First-principles data

r2SCAN gives a (112̄0) slab of VMoN₂ (#194) (t_film = 5.6 Å) a specific surface energy of 2.75 J/m^2.

PBE gives a (010) slab of Y₂Sc₂AlPN₄ (#44) (t_film = 6.8 Å) (remark: doubtful: it includes the strain energy of another functional's geometry) a specific surface energy of 1.02 J/m^2.